| Formula | System | Functional | Remark | Result |
|---|---|---|---|---|
| reconstructed, unterminated β-Si3N4(0001) slab | recoil ejection of Si from the surface, one trajectory with 19.68 eV imparted along the outward normal to Si lying 0.61 Å below the uppermost atom and held to the surface by 4 Si-N bonds, 1.50 nm² surface cell at 0 K | r2SCAN molecular dynamics | - | atomic-sphere-projected spin magnetic moment of the silicon at 43.07 fs into the trajectory 0.39 Bohr magnetons; atomic-sphere-projected spin magnetic moment of the silicon at 53.1 fs into the trajectory 0.43 Bohr magnetons; atomic-sphere-projected spin magnetic moment of the silicon at 66.2 fs into the trajectory 0.46 Bohr magnetons; atomic-sphere-projected spin magnetic moment of the silicon at 80.64 fs into the trajectory 0.51 Bohr magnetons; atomic-sphere-projected spin magnetic moment of the silicon at 100.58 fs into the trajectory 0.54 Bohr magnetons |
| amorphous gallium zinc oxide with an atomic Ga:Zn ratio of 1:2 | O atom (bonded to 1 Ga and 2 Zn; 3.20 Å from the defect) at interstitial H (charge -1; as H on metal; nearest metals Zn at 1.6 Å, Zn at 2.0 Å, Zn at 2.4 Å, Ga at 2.5 Å and Ga at 2.9 Å) | LAK on r2SCAN geometries | such values missed their lab check; a learned potential made the glass; usually not the lowest form at this charge; includes a lasting rearrangement of the glass | NQCC C_Q for ¹⁷O -3.78 MHz |
| interstitial H atom close to the interface between Al2O3 and 4H-SiC(0001) | 2.4 Å into the amorphous Al2O3 from interface 2, the C face, (000-1), of 4H-SiC against Al2O3, bonded to 1 O at charge +1, bonded to 2 Al at charge -1 | hybrid DFT (HSE06) | one site in one model; the H stays a proton, with its electrons on the stack's own atoms; its depth differs with its charge; this method missed its lab check | effective correlation energy U for defect charge q = 0 -4.22 eV |
| Pt(111)/wz-Al0.67Sc0.33N(0001)/Pt(111) heterostructure under short-circuit conditions | 8 cation planes thick, ordered alloy with zigzag chains of the rarer cation, fcc Pt strained to fit the film, abrupt single-domain model, with Mo in place of the metal of the electrode's first plane at its top interface, polarized away from the top interface, planes counted from the interface that the polarization points away from | r2SCAN+rVV10 | not checked against measurements; an electrode reconstructed | layer-projected DOS at the Fermi energy, cation layer 7 0.0087 per eV per cation; layer-projected DOS at the Fermi energy, cation layer 8 0.019 per eV per cation |
| antipolar orthorhombic (Pbca) HfO2 with Ba on 6.25% of the cation sites and compensating vacancies on 3.12% of the O sites | clamped to the polar phase's (001) plane at -2% biaxial strain, in its own lowest orientation, one quasi-random Hf30Ba2O62 cell | DFT (LDA) | not checked against measurements | film energy relative to the polar orthorhombic phase (Pca2_1) film -54.7 meV per formula unit |
| pristine (001) facet of monoclinic-phase ZrO2 | ordered monolayer of the alcohol C12H26O (R-OH → RO* + H*, R = dodecyl, H* on a surface anion), coverage 2.48 molecules nm⁻², 2 per surface cell | rev-vdW-DF2 | includes a rearrangement of the surface | n(gauche) for the tail bonds 0 per cell; average number of bonds to the surface 1.5 per molecule; mean bonding distance between oxygen in the molecule and zirconium in the surface 2.10 Å |
| cubic zinc sulphide | N substituting for S, net magnetization 1 μB (q = 0), 0 μB (q = -1) | DFT (r2SCAN) | one charge would lose its carrier to a band; such energies were too low in their lab check | vertical emission energy for radiative capture of an electron by the defect in charge state 0 1.31 eV; vertical optical ionization energy, hole to the valence band, initial charge state 0 1.40 eV |
| amorphous Ga-Zn oxide (Ga:Zn = 1:1) | O atom (bonded to 2 Ga and 1 Zn at 1.84 to 1.99 Å) (the higher in coupling of 2 such), defect-free, quenched sample 6 | DFT (r2SCAN) | such values missed their lab check; a learned potential made the glass | NQCC C_Q for ¹⁷O 5.25 MHz; quadrupolar asymmetry parameter ηQ 0.47 |